Simulation summary

| formula | case | functional | remark | adsorption energy of the intact molecule, negative when bound [eV] |
|---|---|---|---|---|
| amorphous SiO2 with 4.1 OH per nm² | HfCl4 adsorbed on a full inhibitor layer of trimethoxy(phenyl)silane (bound by SiPh(OMe)3 + H* → SiC8H11O2* + CH4O; 2.1 per nm²), less one molecule per cell,, 1.45 nm² cell | r2SCAN+rVV10 | not checked against measurements; one patch of a glass that a learned potential made; the reference layer relaxed to a lower form; the slab has a lower form | -1.35 |
| amorphous Si3N4 with 4.3 NH2 and 4.3 NH per nm², carrying the product of RuO4 → RuO4* (with new covalent bonds) | H2 adsorbed, 1.16 nm² cell | rev-vdW-DF2//r2SCAN+rVV10 | not checked against measurements; one patch of a glass that a learned potential made; the precursor's own reaction is doubtful; the slab has a lower form | -0.08 |
| bare tungsten(110) | trimethylaluminium adsorbed on a full inhibitor layer of (dimethylamino)trimethylsilane (bound by SiMe3(NMe2) → SiC5H14N* + ½ H2; 2.0 per nm²), 1.48 nm² supercell | optB88-vdW//r2SCAN+rVV10 | not checked against measurements | -0.57 |
| bare Ru(0001) | methoxo(methyl)bis(methylcyclopentadienyl)hafnium adsorbed on a full inhibitor layer of bis(dimethylamino)dimethylsilane (bound by SiMe2(NMe2)2 → SiC6H17N2* + ½ H2; 1.9 per nm²), less one molecule per cell,, 1.57 nm² cell | rev-vdW-DF2//r2SCAN+rVV10 | not checked against measurements | -1.14 |